First-principles data

| Compound | Case | Functional | Remark | Result |
|---|---|---|---|---|
| O vacancy holding two H in amorphous In-Zn oxide (In:Zn = 1:5) | mean over sites | HSE06 (relaxed in HSE06) | a learned potential made the glass; not checked against measurements | reaction energy per H for filling the vacancy from H2 gas (negative = favorable), charge state 0 when empty and 0 when filled, Fermi level at the CBM 0.01 eV; reaction energy per H for filling the vacancy from H2 gas (negative = favorable), charge state +2 when empty and 0 when filled, Fermi level at the CBM 0.13 eV |
| O vacancy capturing one H in amorphous Ga-Zn-O (Ga:Zn = 1:2) | mean over sites | DFT (r2SCAN) | a learned potential made the glass; not checked against measurements | reaction energy per H for filling the vacancy from H2 gas (negative = favorable), charge state 0 when empty and +1 when filled, Fermi level at the CBM -0.35 eV; reaction energy per H for filling the vacancy from H2 gas (negative = favorable), charge state +2 when empty and +1 when filled, Fermi level at the CBM -0.84 eV |
| O vacancy capturing one H in amorphous Ga-Zn-O (Ga:Zn = 5:1) | mean over sites | HISS | a learned potential made the glass; not checked against measurements | reaction energy per H for filling the vacancy from H2 gas (negative = favorable), charge state 0 when empty and +1 when filled, Fermi level at the CBM 0.70 eV; reaction energy per H for filling the vacancy from H2 gas (negative = favorable), charge state +2 when empty and +1 when filled, Fermi level at the CBM -1.56 eV |
| O vacancy filled by one H in amorphous In-Ga-Zn oxide, In:Ga:Zn atomic ratio 2:1:1 | mean over sites | DFT (r2SCAN) | a learned potential made the glass; not checked against measurements | reaction energy per H for filling the vacancy from H2 gas (negative = favorable), charge state 0 when empty and +1 when filled, Fermi level at the CBM -0.65 eV; reaction energy per H for filling the vacancy from H2 gas (negative = favorable), charge state +2 when empty and +1 when filled, Fermi level at the CBM -0.27 eV |
| two H sitting in one O vacancy of amorphous InGaZnO4 | mean over sites | HISS | a learned potential made the glass; not checked against measurements | reaction energy per H for filling the vacancy from H2 gas (negative = favorable), charge state 0 when empty and 0 when filled, Fermi level at the CBM 0.07 eV; reaction energy per H for filling the vacancy from H2 gas (negative = favorable), charge state +2 when empty and 0 when filled, Fermi level at the CBM -0.36 eV |
| O vacancy filled by one H in amorphous In-Ga-Zn oxide, In:Ga:Zn atomic ratio 2:1:3 | mean over sites | HSE06 (relaxed in HSE06) | a learned potential made the glass; not checked against measurements | reaction energy per H for filling the vacancy from H2 gas (negative = favorable), charge state 0 when empty and +1 when filled, Fermi level at the CBM -0.45 eV; reaction energy per H for filling the vacancy from H2 gas (negative = favorable), charge state +2 when empty and +1 when filled, Fermi level at the CBM -0.43 eV |